Calculated properties

ZnCdTe2 (space group R3m), [1-100], [0001] shear strain component = +1.2% by HSE06@PBE => calculated Eg^dir 1.518 eV